- bare C54-TiSi2(001), tetrakis(dimethylamido)hafnium adsorbed on a full inhibitor layer of acetic acid (bound by AcOH → C2H3O2* + H*; 3.2 per nm²), less one molecule per cell,, 1.57 nm² cell, gas at 10 Pa: transition-state theory on rev-vdW-DF2//r2SCAN+rVV10 (remark: not checked against measurements; the slab has a lower form; with estimated vibrations) log10 of the equilibrium fractional coverage by the intact molecule, ignoring reactions (250 °C) -6.2